{"compound": "hexagonal GdPdP", "space_group": "P6_3/mmc, hexagonal", "method": "r²SCAN", "shear modulus G [GPa]": 49.3, "Young's modulus [GPa]": 130, "transverse contraction ratio": 0.32, "ρ [g/cm^3]": 8.50, "bulk modulus [GPa]": 116, "elastic anisotropy index Aᵁ": 0.19}
{"compound": "monoclinic TlNpCl5", "space_group": "C2/c, monoclinic", "method": "r2SCAN+U", "energy above the ground-state hull [meV per atom]": 31, "ρ [g/cm^3]": 4.26}
{"compound": "SrPd2Au", "space_group": "R-3m", "method": "r²SCAN", "ρλ along the worst axis [×10⁻¹⁶ Ω m²]": 33.0}
{"compound": "orthorhombic CaCuAl4", "space_group": "Cmcm, orthorhombic", "method": "r²SCAN", "Cu 3d electron count per atom (filled states)": 9.7, "copper 3d band centre (filled states only, Fermi level at zero) [eV]": -4.36, "Al 3p electron count per atom (filled states)": 2.4, "aluminum 3p band centre (filled states only, Fermi level at zero) [eV]": -3.38}
{"compound": "monoclinic Ba2Cu2PaSe5", "space_group": "C2/m, monoclinic", "method": "r2SCAN+rVV10", "mean Bader effective charge QB of Ba [e]": 1.44, "mean Bader effective charge QB of Cu [e]": 0.33, "mean Bader effective charge QB of Pa [e]": 2.04, "mean Bader effective charge QB of Se [e]": -1.12}
{"compound": "tetragonal TiMoSn4", "space_group": "I4/mcm, tetragonal", "method": "r²SCAN", "average interband dielectric loss factor ε″ over the 800–2500 nm band": 37}
{"compound": "monoclinic Y2MnCoGe2C", "space_group": "Cm, monoclinic", "method": "r²SCAN", "magnetization M [μ_B/atom]": 0.0}
{"compound": "tetragonal NiPt4Ag", "space_group": "P4/mmm, tetragonal", "method": "r²SCAN", "K0 [GPa]": 219}
{"compound": "trigonal SrAgPuCl6", "space_group": "P-31c, trigonal", "method": "r2SCAN+U", "mean Bader effective charge QB of Ag [e]": 0.68, "mean Bader effective charge QB of Sr [e]": 1.63, "mean Bader effective charge QB of Pu [e]": 2.05, "mean Bader effective charge QB of Cl [e]": -0.73}
{"compound": "tetragonal Pd9GaSb2", "space_group": "P4/mmm, tetragonal", "method": "r²SCAN", "Pd 4d electron count per atom (filled states)": 9.3, "palladium 4d band centre (filled states only, Fermi level at zero) [eV]": -3.11, "Ga 4s electron count per atom (filled states)": 1.3, "gallium 4s band centre (filled states only, Fermi level at zero) [eV]": -6.64, "Ga 4p electron count per atom (filled states)": 1.9, "gallium 4p band centre (filled states only, Fermi level at zero) [eV]": -4.14}
{"compound": "monoclinic NaRhP2O7", "space_group": "P2_1, monoclinic", "method": "r2SCAN + spin-orbit coupling", "spin splitting of the valence band [meV]": 0.00, "linear-in-k valence-band spin-splitting parameter [eV Å]": 0.06, "energy separation of the spin-split conduction bands [meV]": 9}
{"compound": "monoclinic K2Ag2TeO6", "space_group": "C2/m, monoclinic", "method": "r²SCAN", "K 3p electron count per atom (filled states)": 6.0, "occupied K 3p band center relative to the valence band maximum [eV]": -12.56, "Ag 4d electron count per atom (filled states)": 9.5, "occupied Ag 4d band center relative to the valence band maximum [eV]": -3.04, "Te 5s electron count per atom (filled states)": 0.7, "occupied Te 5s band center relative to the valence band maximum [eV]": -9.61}
{"compound": "monoclinic Hg5In4Cl4", "space_group": "C2/m, monoclinic", "method": "r2SCAN+rVV10", "average Bader volume per Hg atom [Å3]": 29.4, "average Bader volume per In atom [Å3]": 22.9, "average Bader volume per Cl atom [Å3]": 29.6}
{"compound": "orthorhombic Ba2Gd(CO3)2F3", "space_group": "Pbcn, orthorhombic", "method": "r²SCAN", "magnetization M [μ_B/atom]": 0.5}
{"compound": "RhV3Te8", "space_group": "C2/m", "method": "r2SCAN+rVV10", "mean Bader effective charge QB of Rh [e]": -0.24, "mean Bader effective charge QB of V [e]": 1.12, "mean Bader effective charge QB of Te [e]": -0.39}
{"compound": "Sc3Ir2Ag", "space_group": "P4/mmm", "method": "r²SCAN", "dNN(Sc–Ir) [Å]": 2.76, "dNN(Sc–Ag) [Å]": 3.00}